Computed values

CH2CHNH2 adsorbed on the Al-terminated Ni2Al3(10-11) surface was studied in rev-vdW-DF2, where its nearest surface Al distance from adsorbate C equals 2.05 Å, its nearest surface Al distance from adsorbate N equals 2.05 Å, its longest C-H bond length in the adsorbate equals 1.11 Å, its C–C bond distance in the adsorbate equals 1.54 Å, its intra-adsorbate C–N bond length equals 1.53 Å and its intra-adsorbate N–H bond length equals 1.03 Å. adsorbed CH3CH2CH on the Al-terminated ZrAl3(110) slab in the D0₂₃ structure was studied in rev-vdW-DF2, where its nearest surface Al distance from adsorbate C equals 2.00 Å, its longest C-H bond length in the adsorbate equals 1.11 Å and its C–C bond distance in the adsorbate equals 1.53 Å.